Computed values

VTaC2 in R-3m, #166 | r²SCAN | interband ε2 (0.5 eV) 61 | interband ε2 (0.75 eV) 71 | interband ε2 (1 eV) 47 | interband ε2 (1.25 eV) 32 | interband ε2 (1.5 eV) 20 | interband ε2 (2 eV) 14
GaAu2BaSi in P4/nmm, #129 | r²SCAN | interband ε2 (3 eV) 8.3 | interband ε2 (5 eV) 6.2
Sr2CuAu6Sn in C2/m | r²SCAN | interband ε2 (3 eV) 6.6 | interband ε2 (5 eV) 4.3
ZnY in Cmcm, #63 | r²SCAN | interband ε2 (0.5 eV) 48 | interband ε2 (0.75 eV) 35 | interband ε2 (1 eV) 33 | interband ε2 (1.25 eV) 28 | interband ε2 (1.5 eV) 18 | interband ε2 (2 eV) 13
CaMg2Zn2In2 in R-3m | r²SCAN | interband ε2 (0.5 eV) 13 | interband ε2 (0.75 eV) 16 | interband ε2 (1 eV) 25 | interband ε2 (1.25 eV) 44 | interband ε2 (1.5 eV) 35 | interband ε2 (2 eV) 26
In2Y6CO in Fm-3m, #225 | r²SCAN | interband ε2 (0.5 eV) 0.07 | interband ε2 (0.75 eV) 0.63 | interband ε2 (1 eV) 6.3 | interband ε2 (1.25 eV) 18 | interband ε2 (1.5 eV) 20 | interband ε2 (2 eV) 25
Mg5Pd in Cmmm | r²SCAN | interband ε2 (0.5 eV) 42 | interband ε2 (0.75 eV) 20 | interband ε2 (1 eV) 15 | interband ε2 (1.25 eV) 29 | interband ε2 (1.5 eV) 33 | interband ε2 (2 eV) 26
Ag3Ga4 in C2/m | r²SCAN | interband ε2 (0.5 eV) 121 | interband ε2 (0.75 eV) 88 | interband ε2 (1 eV) 66 | interband ε2 (1.25 eV) 50 | interband ε2 (1.5 eV) 40 | interband ε2 (2 eV) 29
Sn3SeS2 in C2/c, #15 | r2SCAN+rVV10 | interband ε2 (3 eV) 21 | interband ε2 (5 eV) 5.7
GaRu2B2 in I4/mmm, #139 | r²SCAN | interband ε2 (3 eV) 17 | interband ε2 (5 eV) 11
Ga3InAg2 in R-3m, #166 | r²SCAN | interband ε2 (0.5 eV) 178 | interband ε2 (0.75 eV) 79 | interband ε2 (1 eV) 71 | interband ε2 (1.25 eV) 60 | interband ε2 (1.5 eV) 40 | interband ε2 (2 eV) 21
Zn8Au6Pd in R-3, #148 | r²SCAN | interband ε2 (0.5 eV) 141 | interband ε2 (0.75 eV) 61 | interband ε2 (1 eV) 34 | interband ε2 (1.25 eV) 25 | interband ε2 (1.5 eV) 21 | interband ε2 (2 eV) 12